[RPBE at r2SCAN's lattice] 4H-SiC (No. 186), B substitutional on C, 4H polytype, charge -1, C3v symmetry, atom: the defect's B, with 4 Si as neighbours: single-atom (Einstein) wavenumber (stiffest axis, with all other atoms held) = 809 cm-1